Calculated properties

formula & symmetry & method & magnetic moment [μB/atom] \\
\hline
AgCrF5 & Pmmm & r²SCAN+U & 0.00 \\
Na$_{2}$LiVO$_{4}$ & Pc & r2SCAN & 0.00 \\